Q: What does ωB97M-V//ωB97X-D3(BJ) give for the electron-induced loss of a singly charged chlorine cation from gas-phase RhCl2 leaving neutral RhCl and 2 free electrons (remark: not checked against measurements)?
A: The minimum energy thermochemically required for the reaction at 0 K is 16.05 eV.

Task: estimate the transition-state theory on r²SCAN+rVV10 result for one adsorbed Cu atom at an A-type step (square microfacet) of Cu(111) with an alternating Cu–In step edge (remark: this method missed its lab check on barriers; the adatom is metastable, as it's lower once it enters or rearranges the surface; the added element's arrangement is assumed).
Answer: rate constant k(25 °C) per path for hops along the step's lower edge 1.4e+07 s⁻¹, rate constant k(100 °C) per path for hops along the step's lower edge 1.7e+08 s⁻¹, rate constant k(250 °C) per path for hops along the step's lower edge 2.9e+09 s⁻¹ and rate constant k(400 °C) per path for hops along the step's lower edge 1.4e+10 s⁻¹

Task: estimate the transition-state theory on rev-vdW-DF2//r²SCAN+rVV10 result for the reaction OMe* + aniline → NHPh* + MeOH on α-cristobalite SiO2(101) with 4.9 OCH3 per nm² (1.63 nm² cell, gas at 10 Pa) (remark: this method missed its lab check on sticking probabilities).
Answer: log10 of the site-normalised net rate (s⁻¹) at 150 °C, parallel reactions not considered -18.7, log10 of the site-normalised net rate (s⁻¹) at 250 °C, parallel reactions not considered -15.5, log10 of the site-normalised net rate (s⁻¹) at 350 °C, parallel reactions not considered -13.4 and log10 of the site-normalised net rate (s⁻¹) at 450 °C, parallel reactions not considered -11.8

Task: estimate the r²SCAN ΔSCF on r²SCAN+rVV10 geometries result for a C atom (bonded to 3 H and C; one of 2 alike) of intact adsorbed iPrOH on clean amorphous InGaZnO4 (θ = 0.86 nm⁻²) (remark: not checked against measurements; one small patch, and a learned potential made the glass).
Answer: core-level C 1s binding-energy shift (relative to C bonded to 3 H and C in gaseous iPrOH) -0.10 eV, initial-state part of the C 1s shift (relative to C bonded to 3 H and C in gaseous iPrOH) 1.03 eV and final-state (screening) part of the C 1s shift (relative to C bonded to 3 H and C in gaseous iPrOH) -1.13 eV